First-principles data

Formula; Symmetry; Case; Theory; Remark; Surface energy per unit area [J m-2]
ordered Ta0.5Nb0.5N; Imm2; (100) face, 4.4-Å-thick slab; PET-MAD-S 1.6 (machine-learned potential); -; 3.34
LaY; R3m; (11-20) surface, 3.7 Å film; GGA-PBE; -; 0.98
CuPt-ordered In0.5Ga0.5Sb; -; (11-20) face, 9.1-Å-thick slab; PBE+D3(BJ); doubtful: it includes the strain energy of another functional's geometry; 0.53
Cl1 F1 Pb1; P63/mmc; (11-20) face, 8.5-Å-thick slab; SevenNet-l3i5 (machine-learned potential); -; 0.17
Ga1 In2 P3; I-4m2; (100) face, 10.1-Å-thick slab; GGA-PBEsol; -; 0.73
Ag2 Cu1 Sn1; P21/m; (010) face, 9.1-Å-thick slab; r²SCAN; doubtful: it includes the strain energy of another functional's geometry; 0.69
Nb1 O4 Ti1; I-4m2; (100) face, 3.9-Å-thick slab; DFT-LDA; doubtful: it includes the strain energy of another functional's geometry; 0.84
rock-salt HfN; -; (001) face, 6.8-Å-thick slab; PW91; doubtful: it includes the strain energy of another functional's geometry; 1.44
scrutinyite-type SnO2; -; (100) face, 4.8-Å-thick slab; GGA-PBE; -; 1.38
ordered CdSe0.2Te0.8; R3m; (010) face, 4.5-Å-thick slab; DFT-LDA; doubtful: it includes the strain energy of another functional's geometry; 0.31
ordered Ge0.5Si0.5O2; Cmmm; (010) face, 6.1-Å-thick slab; GGA-PBEsol; -; 0.89
HfO2; P42/nmc; (100) surface, 3.5 Å film; GGA-PBE; doubtful: it includes the strain energy of another functional's geometry; 0.83
Ni1 Pd1 Si2; P21/m; (001) face, 5.8-Å-thick slab; MACE-MPA-0 (machine-learned potential); -; 1.49
ordered Hg0.5Zn0.5Te; R3m; (11-20) face, 6.7-Å-thick slab; PBE+D3; doubtful: it includes the strain energy of another functional's geometry; 0.33
YSc2InN4; I-4m2; (100) surface, 11.6 Å film; PET-OMAD-S (machine-learned potential); -; 1.04
Ag1 F6 Pd1 Rb2; I4/mmm; (100) face, 9.2-Å-thick slab; r²SCAN; doubtful: it includes the strain energy of another functional's geometry; 0.42
As1 Ga6 P5; C2; (100) face, 11.8-Å-thick slab; GGA-PBE; -; 0.74
L12 Pd3Sn; -; (111) face, 9.3-Å-thick slab; r²SCAN; doubtful: it includes the strain energy of another functional's geometry; 1.29
Al5 Mo1; P6322; (10-10) face, 12.7-Å-thick slab; MACE-MPA-0 (machine-learned potential); -; 1.94
La1 Ru2 Si2; I4/mmm; (100) face, 8.4-Å-thick slab; PET-MAD-S 1.6 (machine-learned potential); -; 2.04
Nb2C; P-3m1; (10-10) surface, 10.9 Å film; GGA-PBE; -; 3.03
Nb1 P2 Ti1; Imm2; (100) face, 8.3-Å-thick slab; MACE-MPA-0 (machine-learned potential); -; 2.35
MoP; P-6m2; (11-20) surface, 4.8 Å film; WC; doubtful: it includes the strain energy of another functional's geometry; 2.52
Al2CS; R3m; (11-20) surface, 6.9 Å film; MACE-MPA-0 (machine-learned potential); -; 1.12
rutile VO2; -; (100) face, 11.3-Å-thick slab; GGA-PBE; doubtful: it includes the strain energy of another functional's geometry; 0.47
ordered Hf0.5Zr0.5Si; P21/c; (100) face, 12.2-Å-thick slab; r2SCAN+SOC; doubtful: it includes the strain energy of another functional's geometry; 2.01
D022-TiGa3; -; (100) face, 9.5-Å-thick slab; SCAN; doubtful: it includes the strain energy of another functional's geometry; 1.74
GeSi2N4; P21/m; (010) surface, 7.4 Å film; rev-vdW-DF2; doubtful: it includes the strain energy of another functional's geometry; 2.70
ScGaN2; P3m1; (11-20) surface, 10.1 Å film; LAK; doubtful: it includes the strain energy of another functional's geometry; 1.46
NiAs-type PtSn; -; (10-10) face, 14.3-Å-thick slab; optB88-vdW; doubtful: it includes the strain energy of another functional's geometry; 1.18
B4 Mo1; Immm; (110) face, 10.2-Å-thick slab; PET-OMat-S (machine-learned potential); -; 1.85
orthorhombic MgGeN2; Pna21; (010) face, 6.6-Å-thick slab; GGA-PBEsol; -; 1.79